Q: What does DFT (PBEsol) give for As at the S position (As_S) (5-fold site) in CsPS3 in Immm (1 out of 18)?
A: The total spin moment ms of the cell is 1 Bohr magnetons and the maximum local spin moment is 0.308 Bohr magnetons.